[r2SCAN with a full core hole] amorphous In-Zn-O with In:Zn = 5:1, O atom (neighbours In at 2.17 Å (which has 5 O), In at 2.20 Å (5 O), In at 2.29 Å (5 O), In at 2.45 Å (5 O); 2.4 Å from the defect) at an O vacancy (charge +2; the missing O was bonded to 3 In; nearest metals In at 2.5 Å, In at 2.6 Å, In at 2.6 Å, In at 3.4 Å and In at 3.4 Å) (remark: such values missed their lab check; a learned potential made the glass): defect-induced shift of the same atom's O K-edge onset = 0.06 eV, O K-edge absorption centroid shift relative to the same atom without the defect = -0.22 eV
[r2SCAN+rVV10] amorphous silicon oxycarbide with 9% C and no H (modelled as Si42C10O64), reaction Si-C + HCl → Si-Cl + H-C of one molecule with one Si-C bond, at one 1.89 Å bond picked as typical, with the attacked Si bonded to 2 O and 2 C, and the leaving C to 4 Si at angles of 82°, 112° and 120° to the bond, in the product (remark: the glass is a bond-switching model): atoms-in-molecules (AIM) charge on the Si undergoing attack = 2.99 e, net Bader charge on the departing C = -2.07 e, Bader charge of the chlorine from the molecule = -0.73 e, q_Bader(transferred H) = 0.00 e